Relaxed structures from a DFT study of SiMe3F adsorbed on bare monoclinic HfO2(-111)

They can include metastable forms and reference structures, such as a clean host or a free molecule. Learned potentials proposed many of the starting structures, and made any amorphous part.

A slab (C3FH9Hf36O72Si), relaxed in r2SCAN+rVV10 with the first 36 atoms held:
122
Lattice="11.8704 0 0 -4.9449 11.0328 0 0 0 30" pbc="T T F"
O 7.925 3.174 5
O 2.319 6.852 5
O -3.286 10.529 5
O 10.59 0.415 5.448
O 4.985 4.093 5.448
O -0.62 7.771 5.448
O 4.385 0.5 5.553
O -1.22 4.177 5.553
O 5.045 7.855 5.553
O 8.164 0.628 5.949
Hf 9.442 2.306 5.904
O 2.559 4.306 5.949
Hf 3.837 5.984 5.904
O -3.046 7.983 5.949
Hf -1.768 9.662 5.904
O 1.771 1.988 6.135
O 8.036 5.665 6.135
O 2.431 9.343 6.135
Hf 3.791 2.556 6.16
Hf -1.815 6.234 6.16
Hf 4.451 9.911 6.16
Hf 6.25 0.095 6.445
Hf 0.579 0.316 6.425
Hf 0.645 3.773 6.445
Hf 6.844 3.994 6.425
Hf 6.91 7.45 6.445
Hf 1.239 7.671 6.425
O 5.826 2.099 6.943
O 0.221 5.776 6.943
O 6.486 9.454 6.943
O -0.571 2.208 7.154
O 5.695 5.886 7.154
O 0.089 9.564 7.154
O 8.513 3.061 7.492
O 2.908 6.738 7.492
O -2.697 10.416 7.492
O 3.739 2.897 8.131
O -1.867 6.583 8.131
O 4.401 10.259 8.126
O 6.635 0.184 8.495
O 1.035 3.859 8.495
O 7.301 7.537 8.497
O 0.225 0.264 8.737
O 6.493 3.944 8.732
O 0.885 7.619 8.733
Hf 5.485 2.022 9.031
Hf -0.121 5.703 9.029
Hf 6.153 9.378 9.037
O 4.208 0.432 9.193
O -1.395 4.11 9.168
O 4.875 7.782 9.178
Hf -0.286 2.243 9.274
Hf 5.98 5.921 9.272
Hf 0.374 9.599 9.271
Hf 8.541 3.548 9.496
Hf 2.937 7.219 9.496
Hf -2.677 10.885 9.508
O 9.652 1.674 9.604
O 4.042 5.347 9.582
O -1.56 9.028 9.589
Hf 8.373 0.077 9.735
Hf 2.768 3.758 9.739
Hf -2.843 7.443 9.751
O 1.765 1.836 10.045
O 8.028 5.524 10.046
O 2.423 9.194 10.036
O 7.224 1.927 10.272
O 1.617 5.597 10.276
O -3.986 9.275 10.287
O 4.518 2.881 10.646
O -1.097 6.548 10.642
O 5.138 10.198 10.63
O -0.225 2.812 11.263
O 6.017 6.42 11.279
O 0.432 10.12 11.269
O 8.832 3.592 11.615
O 3.239 7.249 11.608
O -2.372 10.93 11.645
O 8.04 0.017 11.832
O 2.439 3.686 11.832
O -3.186 7.377 11.845
Hf 1.417 1.79 12.318
Hf 7.613 2.024 12.317
Hf 7.687 5.479 12.347
Hf 2.017 5.687 12.325
Hf 2.084 9.146 12.334
O 0.165 0.158 12.407
Hf -3.583 9.377 12.38
Hf 4.469 3.229 12.614
O 6.487 3.811 12.628
Hf -1.12 6.91 12.604
O 0.898 7.474 12.595
Hf 5.122 10.597 12.594
O 5.709 1.492 12.853
Hf -1.179 3.492 12.857
O 0.123 5.159 12.895
Hf 5.08 7.168 12.858
O 6.358 8.861 12.861
Hf -0.507 10.832 12.861
O -1.623 8.914 13.136
O 9.471 1.635 13.209
O 3.878 5.292 13.229
O 3.272 1.695 13.328
O -2.328 5.37 13.327
O 3.927 9.031 13.321
O 0.304 2.546 13.773
O 6.601 6.304 13.783
O 1.01 9.96 13.771
F -3.502 10.093 14.551
H 10.917 0.665 14.964
H 5.218 10.049 15.15
C 5.867 10.81 15.6
H 7.175 7.724 15.787
Si -4.324 10.141 16
H 10.294 0.113 16.502
H 1.638 1.27 16.49
C 7.557 8.387 16.571
H -3.301 8.061 16.821
C 1.619 0.3 16.996
H -2.298 10.987 17.12
H 6.934 8.255 17.46
H 1.19 0.446 17.99

A slab (C3FH9Hf36O72Si), relaxed in r2SCAN+rVV10 with the first 36 atoms held:
122
Lattice="11.8704 0 0 -4.9449 11.0328 0 0 0 30" pbc="T T F"
O 7.925 3.174 5
O 2.319 6.852 5
O -3.286 10.529 5
O 10.59 0.415 5.448
O 4.985 4.093 5.448
O -0.62 7.771 5.448
O 4.385 0.5 5.553
O -1.22 4.177 5.553
O 5.045 7.855 5.553
O 8.164 0.628 5.949
Hf 9.442 2.306 5.904
O 2.559 4.306 5.949
Hf 3.837 5.984 5.904
O -3.046 7.983 5.949
Hf -1.768 9.662 5.904
O 1.771 1.988 6.135
O 8.036 5.665 6.135
O 2.431 9.343 6.135
Hf 3.791 2.556 6.16
Hf -1.815 6.234 6.16
Hf 4.451 9.911 6.16
Hf 6.25 0.095 6.445
Hf 0.579 0.316 6.425
Hf 0.645 3.773 6.445
Hf 6.844 3.994 6.425
Hf 6.91 7.45 6.445
Hf 1.239 7.671 6.425
O 5.826 2.099 6.943
O 0.221 5.776 6.943
O 6.486 9.454 6.943
O -0.571 2.208 7.154
O 5.695 5.886 7.154
O 0.089 9.564 7.154
O 8.513 3.061 7.492
O 2.908 6.738 7.492
O -2.697 10.416 7.492
O 3.738 2.906 8.131
O -1.865 6.582 8.126
O 4.399 10.252 8.131
O 6.64 0.182 8.495
O 1.035 3.86 8.497
O 7.295 7.539 8.495
O 0.228 0.266 8.732
O 6.49 3.941 8.733
O 0.885 7.619 8.736
Hf 5.484 2.026 9.029
Hf -0.112 5.701 9.037
Hf 6.145 9.377 9.031
O 4.21 0.433 9.168
O -1.39 4.104 9.178
O 4.869 7.787 9.193
Hf -0.285 2.243 9.271
Hf 5.979 5.921 9.271
Hf 0.374 9.598 9.274
Hf 8.542 3.541 9.496
Hf 2.928 7.208 9.508
Hf -2.669 10.904 9.497
O 9.647 1.67 9.582
O 4.045 5.351 9.589
O -1.558 9.029 9.604
Hf 8.373 0.081 9.739
Hf -2.838 7.432 9.735
Hf 2.762 3.766 9.751
O 1.763 1.846 10.046
O 8.028 5.517 10.036
O 2.425 9.191 10.045
O 7.222 1.919 10.276
O 1.619 5.598 10.287
O -3.987 9.282 10.272
O 4.508 2.871 10.642
O -1.128 6.521 10.63
O 5.178 10.236 10.646
O -0.249 2.742 11.279
O 6.037 6.442 11.269
O 0.435 10.167 11.263
O 8.844 3.571 11.608
O 3.233 7.252 11.645
O -2.379 10.947 11.615
O 8.044 0.009 11.832
O 2.419 3.7 11.845
O -3.17 7.372 11.832
Hf 1.421 1.802 12.347
Hf 7.622 2.01 12.325
Hf 7.689 5.468 12.334
Hf 2.077 9.145 12.318
Hf -3.597 9.379 12.318
Hf 2.022 5.7 12.38
O 0.825 7.514 12.407
O 0.222 0.134 12.628
Hf 4.485 3.232 12.604
O 6.504 3.796 12.595
Hf -1.144 6.919 12.594
Hf 5.129 10.584 12.614
O 5.728 1.481 12.895
Hf -1.185 3.491 12.858
O 0.093 5.183 12.861
Hf 5.098 7.154 12.861
O 6.369 8.847 12.853
Hf -0.519 10.848 12.857
O 3.982 5.237 13.136
O 9.483 1.614 13.229
O -1.739 8.99 13.209
O 3.277 1.693 13.327
O -2.338 5.354 13.321
O 3.932 9.051 13.328
O 0.336 2.627 13.782
O 6.615 6.283 13.771
O 0.964 9.902 13.773
F 2.103 6.414 14.552
H -0.291 8.023 14.963
H -1.051 6.377 15.149
C -0.398 7.135 15.599
H 0.904 4.045 15.781
Si 1.278 6.461 16
H -0.916 7.473 16.5
H 2.303 8.618 16.496
C 1.283 4.706 16.569
H 2.293 4.378 16.824
C 2.278 7.648 17
H 3.304 7.298 17.126
H 0.655 4.574 17.453
H 1.848 7.794 17.994

A slab (C3FH9Hf36O72Si), relaxed in r2SCAN+rVV10 with the first 36 atoms held:
122
Lattice="11.8704 0 0 -4.9449 11.0328 0 0 0 30" pbc="T T F"
O 7.925 3.174 5
O 2.319 6.852 5
O -3.286 10.529 5
O 10.59 0.415 5.448
O 4.985 4.093 5.448
O -0.62 7.771 5.448
O 4.385 0.5 5.553
O -1.22 4.177 5.553
O 5.045 7.855 5.553
O 8.164 0.628 5.949
Hf 9.442 2.306 5.904
O 2.559 4.306 5.949
Hf 3.837 5.984 5.904
O -3.046 7.983 5.949
Hf -1.768 9.662 5.904
O 1.771 1.988 6.135
O 8.036 5.665 6.135
O 2.431 9.343 6.135
Hf 3.791 2.556 6.16
Hf -1.815 6.234 6.16
Hf 4.451 9.911 6.16
Hf 6.25 0.095 6.445
Hf 0.579 0.316 6.425
Hf 0.645 3.773 6.445
Hf 6.844 3.994 6.425
Hf 6.91 7.45 6.445
Hf 1.239 7.671 6.425
O 5.826 2.099 6.943
O 0.221 5.776 6.943
O 6.486 9.454 6.943
O -0.571 2.208 7.154
O 5.695 5.886 7.154
O 0.089 9.564 7.154
O 8.513 3.061 7.492
O 2.908 6.738 7.492
O -2.697 10.416 7.492
O 3.736 2.9 8.135
O -1.867 6.57 8.131
O 4.4 10.254 8.129
O 6.634 0.184 8.496
O 1.037 3.858 8.5
O 7.298 7.536 8.495
O 0.227 0.265 8.735
O 6.491 3.943 8.734
O 0.885 7.616 8.735
Hf 5.475 2.031 9.045
Hf -0.114 5.698 9.032
Hf 6.147 9.378 9.031
O 4.211 0.429 9.191
O -1.391 4.109 9.189
O 4.871 7.788 9.181
Hf -0.283 2.244 9.273
Hf 5.977 5.919 9.272
Hf 0.374 9.597 9.269
Hf 8.541 3.54 9.497
Hf 2.934 7.221 9.497
Hf -2.672 10.894 9.5
O 9.648 1.672 9.582
O 4.041 5.353 9.59
O -1.567 9.024 9.576
Hf 8.371 0.079 9.735
Hf -2.837 7.434 9.738
Hf 2.781 3.748 9.764
O 8.026 5.517 10.043
O 2.42 9.2 10.032
O 1.761 1.839 10.053
O 7.226 1.92 10.27
O 1.619 5.593 10.281
O -3.993 9.27 10.276
O -1.09 6.556 10.646
O 5.172 10.23 10.644
O 4.508 2.869 10.665
O -0.254 2.741 11.28
O 6.015 6.438 11.273
O 0.403 10.083 11.278
O 8.839 3.577 11.618
O 3.21 7.274 11.611
O -2.388 10.913 11.61
O 8.03 0.006 11.825
O -3.175 7.362 11.83
O 2.437 3.687 11.864
Hf 1.41 1.785 12.343
Hf 7.604 2.012 12.313
Hf 7.675 5.465 12.325
Hf 1.999 5.702 12.325
Hf 2.071 9.149 12.341
Hf -3.605 9.361 12.327
O 6.477 3.802 12.542
O 0.214 0.119 12.617
Hf -1.146 6.904 12.614
O 0.87 7.481 12.633
Hf 5.122 10.583 12.61
Hf 4.458 3.233 12.687
O 5.708 1.476 12.858
Hf -1.186 3.48 12.868
O 0.087 5.162 12.852
Hf 5.071 7.156 12.864
O 6.361 8.839 12.866
Hf -0.535 10.832 12.86
O 9.472 1.598 13.22
O 3.852 5.34 13.215
O -1.741 8.962 13.232
O 3.256 1.645 13.315
O -2.346 5.369 13.332
O 3.926 9.048 13.33
O 0.324 2.599 13.776
O 6.582 6.257 13.772
O 0.987 9.963 13.777
F 4.882 3.357 14.905
H 8.003 2.523 15.128
H 7.639 4.267 15.318
H 5.816 0.508 15.703
C 7.557 3.28 15.783
Si 5.792 2.925 16.221
C 5.425 1.139 16.508
H 4.346 0.978 16.582
H 8.171 3.288 16.689
H 5.349 5.093 17.279
H 5.875 0.796 17.443
C 5.175 4.051 17.553
H 4.104 3.915 17.717
H 5.687 3.861 18.499

A slab (C3FH9Hf36O72Si), relaxed in r2SCAN+rVV10 with the first 36 atoms held:
122
Lattice="11.8704 0 0 -4.9449 11.0328 0 0 0 30" pbc="T T F"
O 7.925 3.174 5
O 2.319 6.852 5
O -3.286 10.529 5
O 10.59 0.415 5.448
O 4.985 4.093 5.448
O -0.62 7.771 5.448
O 4.385 0.5 5.553
O -1.22 4.177 5.553
O 5.045 7.855 5.553
O 8.164 0.628 5.949
Hf 9.442 2.306 5.904
O 2.559 4.306 5.949
Hf 3.837 5.984 5.904
O -3.046 7.983 5.949
Hf -1.768 9.662 5.904
O 1.771 1.988 6.135
O 8.036 5.665 6.135
O 2.431 9.343 6.135
Hf 3.791 2.556 6.16
Hf -1.815 6.234 6.16
Hf 4.451 9.911 6.16
Hf 6.25 0.095 6.445
Hf 0.579 0.316 6.425
Hf 0.645 3.773 6.445
Hf 6.844 3.994 6.425
Hf 6.91 7.45 6.445
Hf 1.239 7.671 6.425
O 5.826 2.099 6.943
O 0.221 5.776 6.943
O 6.486 9.454 6.943
O -0.571 2.208 7.154
O 5.695 5.886 7.154
O 0.089 9.564 7.154
O 8.513 3.061 7.492
O 2.908 6.738 7.492
O -2.697 10.416 7.492
O 3.733 2.912 8.135
O -1.87 6.576 8.118
O 4.4 10.251 8.133
O 6.642 0.181 8.499
O 1.033 3.837 8.497
O 7.293 7.542 8.491
O 0.237 0.273 8.731
O 6.491 3.941 8.731
O 0.886 7.627 8.734
Hf 5.476 2.033 9.03
Hf -0.095 5.697 9.038
Hf 6.139 9.373 9.033
O 4.212 0.433 9.168
O -1.382 4.1 9.212
O 4.867 7.788 9.203
Hf -0.293 2.242 9.276
Hf 5.983 5.928 9.273
Hf 0.383 9.599 9.277
Hf 8.536 3.538 9.485
Hf 2.916 7.191 9.527
Hf -2.662 10.887 9.473
O 9.639 1.669 9.563
O 4.059 5.351 9.59
O -1.559 9.037 9.592
Hf 8.373 0.077 9.744
Hf -2.838 7.434 9.722
Hf 2.761 3.801 9.768
O 8.03 5.513 10.033
O 1.774 1.842 10.062
O 2.434 9.185 10.057
O 1.623 5.593 10.249
O 7.223 1.923 10.284
O -3.984 9.287 10.27
O 4.504 2.874 10.646
O -1.131 6.545 10.598
O 5.198 10.255 10.649
O -0.259 2.647 11.322
O 6.05 6.473 11.265
O 0.438 10.16 11.267
O 8.879 3.557 11.599
O -2.38 10.957 11.598
O 3.22 7.228 11.672
O 8.059 0.01 11.838
O -3.16 7.377 11.819
O 2.414 3.69 11.874
Hf 1.514 1.73 12.223
Hf 7.622 1.995 12.334
Hf 7.674 5.49 12.334
Hf 2.088 9.121 12.326
Hf -3.59 9.371 12.321
O 0.809 7.51 12.406
Hf 2.024 5.699 12.53
Hf 4.502 3.236 12.607
O 6.529 3.793 12.555
Hf -1.134 6.904 12.555
Hf 5.15 10.582 12.617
O 0.257 0.151 12.676
O 0.025 5.115 12.686
Hf -1.264 3.523 12.801
O 6.385 8.857 12.849
O 5.741 1.486 12.921
Hf 5.088 7.148 12.867
Hf -0.491 10.822 12.881
O 4.087 5.213 13.085
O -1.73 8.993 13.204
O 9.495 1.632 13.256
O 3.273 1.666 13.322
O -2.352 5.355 13.305
O 3.957 9.052 13.307
O 0.402 2.623 13.837
O 6.633 6.299 13.768
O 1 9.918 13.768
F 1.956 6.072 14.439
Si 0.403 2.55 15.5
H 0.748 0.093 15.64
H 9.914 3.417 15.605
H 10.895 0.503 15.67
H -0.767 4.738 15.719
H 2.275 4.121 15.8
H 2.835 2.436 15.862
C 0.013 0.804 16.029
C -0.978 3.705 16.011
C 2.037 3.118 16.166
H 0.009 0.708 17.117
H -1.103 3.701 17.097
H 2.022 3.153 17.258

A slab (C3FH9Hf36O72Si), relaxed in r2SCAN+rVV10 with the first 36 atoms held:
122
Lattice="11.8704 0 0 -4.9449 11.0328 0 0 0 30" pbc="T T F"
O 7.925 3.174 5
O 2.319 6.852 5
O -3.286 10.529 5
O 10.59 0.415 5.448
O 4.985 4.093 5.448
O -0.62 7.771 5.448
O 4.385 0.5 5.553
O -1.22 4.177 5.553
O 5.045 7.855 5.553
O 8.164 0.628 5.949
Hf 9.442 2.306 5.904
O 2.559 4.306 5.949
Hf 3.837 5.984 5.904
O -3.046 7.983 5.949
Hf -1.768 9.662 5.904
O 1.771 1.988 6.135
O 8.036 5.665 6.135
O 2.431 9.343 6.135
Hf 3.791 2.556 6.16
Hf -1.815 6.234 6.16
Hf 4.451 9.911 6.16
Hf 6.25 0.095 6.445
Hf 0.579 0.316 6.425
Hf 0.645 3.773 6.445
Hf 6.844 3.994 6.425
Hf 6.91 7.45 6.445
Hf 1.239 7.671 6.425
O 5.826 2.099 6.943
O 0.221 5.776 6.943
O 6.486 9.454 6.943
O -0.571 2.208 7.154
O 5.695 5.886 7.154
O 0.089 9.564 7.154
O 8.513 3.061 7.492
O 2.908 6.738 7.492
O -2.697 10.416 7.492
O 3.737 2.901 8.13
O -1.871 6.582 8.134
O 4.404 10.271 8.123
O 6.638 0.187 8.495
O 1.035 3.857 8.498
O 7.303 7.535 8.497
O 0.224 0.272 8.734
O 6.494 3.949 8.728
O 0.888 7.623 8.737
Hf 5.482 2.021 9.029
Hf -0.122 5.711 9.025
Hf 6.162 9.377 9.042
O 4.21 0.432 9.181
O -1.393 4.107 9.175
O 4.872 7.784 9.154
Hf -0.291 2.247 9.283
Hf 5.982 5.93 9.269
Hf 0.375 9.608 9.284
Hf 8.535 3.554 9.486
Hf 2.939 7.228 9.498
Hf -2.681 10.865 9.491
O 9.656 1.676 9.618
O 4.046 5.352 9.588
O -1.553 9.025 9.582
Hf 8.374 0.074 9.731
Hf 2.773 3.773 9.732
Hf -2.85 7.458 9.772
O 2.42 9.201 10.043
O 1.77 1.832 10.05
O 8.024 5.526 10.051
O 7.224 1.936 10.271
O 1.619 5.599 10.276
O -3.977 9.282 10.274
O 4.517 2.882 10.637
O -1.093 6.543 10.643
O 5.11 10.164 10.623
O -0.199 2.828 11.293
O 6.022 6.475 11.268
O 0.435 10.142 11.287
O 8.863 3.593 11.598
O 3.25 7.249 11.607
O -2.34 10.952 11.6
O 8.054 0.034 11.839
O 2.433 3.672 11.826
O -3.18 7.396 11.865
O 0.131 0.209 12.236
Hf 1.508 1.706 12.221
Hf 7.602 2.024 12.313
Hf 7.675 5.52 12.337
Hf 2.027 5.677 12.325
Hf 2.085 9.152 12.341
Hf -3.554 9.426 12.461
Hf 4.486 3.247 12.601
O 6.5 3.829 12.566
Hf -1.098 6.905 12.599
O 0.921 7.453 12.599
Hf 5.138 10.608 12.575
Hf -1.257 3.524 12.798
O 5.724 1.507 12.89
O 0.143 5.109 12.937
Hf 5.085 7.209 12.86
O 6.374 8.904 12.879
Hf -0.523 10.811 12.908
O -1.523 8.872 13.057
O 9.488 1.682 13.21
O 3.885 5.287 13.215
O 3.29 1.717 13.292
O -2.325 5.353 13.295
O 3.935 9.046 13.31
O 0.316 2.454 13.84
O 6.593 6.312 13.768
O 1.028 9.964 13.782
F -3.169 10.494 14.133
H 6.626 10.685 15.027
H 10.016 0.5 15.375
Si 0.073 2.067 15.444
C 11.076 0.42 15.63
H 9.844 3.457 15.559
H 2.341 1.285 15.932
H -0.598 4.417 15.976
C -1.055 3.429 16.07
H 2.221 3.03 16.186
C 1.704 2.078 16.326
H 11.131 0.066 16.663
H -1.293 3.277 17.127
H 1.575 1.916 17.399

A slab (C3FH9Hf36O72Si), relaxed in r2SCAN+rVV10 with the first 36 atoms held:
122
Lattice="11.8704 0 0 -4.9449 11.0328 0 0 0 30" pbc="T T F"
O 7.925 3.174 5
O 2.319 6.852 5
O -3.286 10.529 5
O 10.59 0.415 5.448
O 4.985 4.093 5.448
O -0.62 7.771 5.448
O 4.385 0.5 5.553
O -1.22 4.177 5.553
O 5.045 7.855 5.553
O 8.164 0.628 5.949
Hf 9.442 2.306 5.904
O 2.559 4.306 5.949
Hf 3.837 5.984 5.904
O -3.046 7.983 5.949
Hf -1.768 9.662 5.904
O 1.771 1.988 6.135
O 8.036 5.665 6.135
O 2.431 9.343 6.135
Hf 3.791 2.556 6.16
Hf -1.815 6.234 6.16
Hf 4.451 9.911 6.16
Hf 6.25 0.095 6.445
Hf 0.579 0.316 6.425
Hf 0.645 3.773 6.445
Hf 6.844 3.994 6.425
Hf 6.91 7.45 6.445
Hf 1.239 7.671 6.425
O 5.826 2.099 6.943
O 0.221 5.776 6.943
O 6.486 9.454 6.943
O -0.571 2.208 7.154
O 5.695 5.886 7.154
O 0.089 9.564 7.154
O 8.513 3.061 7.492
O 2.908 6.738 7.492
O -2.697 10.416 7.492
O 3.733 2.912 8.135
O -1.87 6.575 8.118
O 4.4 10.251 8.133
O 6.642 0.181 8.499
O 1.033 3.837 8.497
O 7.293 7.542 8.491
O 0.237 0.273 8.731
O 6.491 3.941 8.731
O 0.886 7.627 8.734
Hf 5.476 2.033 9.03
Hf -0.095 5.697 9.038
Hf 6.139 9.373 9.033
O 4.212 0.433 9.168
O -1.382 4.1 9.213
O 4.867 7.788 9.204
Hf -0.293 2.242 9.276
Hf 5.983 5.928 9.273
Hf 0.383 9.599 9.277
Hf 8.536 3.538 9.485
Hf 2.916 7.191 9.527
Hf -2.662 10.887 9.473
O 9.639 1.669 9.563
O 4.06 5.351 9.59
O -1.559 9.036 9.592
Hf 8.373 0.077 9.744
Hf -2.838 7.434 9.722
Hf 2.761 3.801 9.768
O 8.03 5.513 10.033
O 1.775 1.842 10.063
O 2.434 9.185 10.057
O 1.623 5.593 10.249
O 7.223 1.923 10.284
O -3.984 9.287 10.27
O 4.504 2.874 10.646
O -1.131 6.546 10.598
O 5.198 10.255 10.649
O -0.259 2.647 11.323
O 6.05 6.473 11.265
O 0.438 10.16 11.267
O 8.879 3.556 11.6
O -2.38 10.957 11.598
O 3.22 7.228 11.671
O 8.059 0.01 11.838
O -3.16 7.377 11.82
O 2.414 3.689 11.874
Hf 1.514 1.729 12.224
Hf 7.622 1.995 12.334
Hf 7.674 5.49 12.335
Hf 2.088 9.121 12.326
Hf -3.59 9.371 12.321
O 0.809 7.51 12.406
Hf 2.024 5.7 12.53
Hf 4.503 3.236 12.607
O 6.529 3.792 12.555
Hf -1.133 6.903 12.555
Hf 5.151 10.582 12.617
O 0.257 0.151 12.676
O 0.025 5.115 12.686
Hf -1.264 3.523 12.802
O 6.385 8.856 12.848
O 5.741 1.486 12.921
Hf 5.088 7.148 12.867
Hf -0.491 10.821 12.881
O 4.087 5.212 13.085
O -1.73 8.993 13.204
O 9.495 1.631 13.256
O 3.273 1.665 13.322
O -2.352 5.355 13.306
O 3.957 9.052 13.307
O 0.403 2.623 13.837
O 6.633 6.299 13.769
O 1 9.918 13.768
F 1.957 6.076 14.438
Si 0.407 2.55 15.501
H 0.786 0.1 15.641
H 9.907 3.385 15.605
H 10.927 0.483 15.675
H -0.794 4.723 15.717
H 2.262 4.143 15.802
H 2.839 2.464 15.859
C 0.042 0.799 16.031
C -0.989 3.688 16.011
C 2.035 3.137 16.165
H 0.041 0.705 17.119
H -1.114 3.685 17.097
H 2.021 3.168 17.258
